DFT results

When Cr3 Ge2 V3 (#155) is calculated with PBEsol, the ρ_calc is 7.711 g/cm^3, the nearest-neighbor distance averaged over all atoms is 2.370 angstrom, the lattice parameter a is 6.512 angstrom, the unit-cell parameter c is 7.987 angstrom and the V-site bond length averaged over the 14 nearest neighbours is 2.678 angstrom.

We ran r2SCAN on Cd1 Mn1 Te2 (#8) (under biaxial strain of -1% in the (001) plane) and found that its longest center-to-vertex distance in the Te coordination polyhedron is 2.835 angstrom and its relative change in the (001) interplanar spacing is 0.813 %.

When Al5 Rh2 Ta1 (#139) (external pressure of 6 GPa) is calculated with vdW-DF3-opt1, the atomic volume is 14.2 Å³ per atom.

We ran GW (G₀W₀@r2SCAN) on S1 Se2 Te1 W2 (#156) ((0001) biaxial strain, ε∥ = +1.6%, ε⊥ = 0) and found that its calculated E_gap is 0.87 eV.